Formula, Symmetry, System, Functional, Result
WAs2, C2/m, -, r2SCAN+SOC, density of states within about 0.4 eV of the Fermi energy 0.378 states/eV per atom
ZrRuAl, P31m, "zinc-for-aluminum substitution (ZnAl), sublattice concentration 1/9", HSE12, density of states within about 0.4 eV of the Fermi energy 0.521 states/eV per atom
Pt2S2SeTe, Cm, "neutral S vacancy (site 2 of 4), 36-atom cell", vdW-DF2, density of states within about 0.4 eV of the Fermi energy 0.276 states/eV per atom
NbVC, P3m1, "S substituting for C (next to 6 V), 1 in 12", SOGGA11, density of states within about 0.4 eV of the Fermi energy 0.623 states/eV per atom
Ti4VC2N3, R3m, -, DFT-LDA, density of states within about 0.4 eV of the Fermi energy 0.405 states/eV per atom
Ti3MoRh2, P-3m1, -, DFT (PBEsol), density of states within about 0.4 eV of the Fermi energy 0.551 states/eV per atom; G_Hill 89.69 GPa; VRH Young's modulus 235.4 GPa; C11 321.4 GPa; C12 148.7 GPa; C13 156.5 GPa
TaW2MoP4, P3m1, "hafnium-for-tungsten substitution (HfW) (site 1 of 2), sublattice concentration 1/8", r2SCAN meta-GGA, density of states within about 0.4 eV of the Fermi energy 0.373 states/eV per atom
WRhPt14, P4/mmm, "neutral vacancy on the platinum sublattice (VPt) (site 4 of 5), supercell of 32 atoms", HSE06 hybrid DFT, density of states within about 0.4 eV of the Fermi energy 0.802 states/eV per atom
Ta3Sn, Pm-3n, "Ru substituting for Sn, 1 in 8", HSE06 hybrid DFT, density of states within about 0.4 eV of the Fermi energy 0.738 states/eV per atom
YRh2PtB, P2/m, "lanthanum-for-yttrium substitution (LaY), sublattice concentration 1/6", HISS, density of states within about 0.4 eV of the Fermi energy 0.059 states/eV per atom
Ti7Al6, R-3m, "neutral Ti vacancy (14-fold site), 52-atom cell", r2SCAN meta-GGA, density of states within about 0.4 eV of the Fermi energy 0.795 states/eV per atom
Zr5Pb3Sn, P63/mcm, -, DFT (PBEsol), density of states within about 0.4 eV of the Fermi energy 0.613 states/eV per atom